hybrid DFT (HSE06) run on HfO2 [Pca21], W on Hf's site, charge -3, spin 1/2, about C1 symmetry, nucleus: Hf with 7 O at 2.05 to 2.25 Å, 3.62 Å from the atom with the most spin (remark: the electron may be partly the host's own) finished: integrated spin magnetization in the atom's Voronoi volume = 0.006 electrons, Nd↑ − Nd↓ in the atom's PAW sphere = 0.006 electrons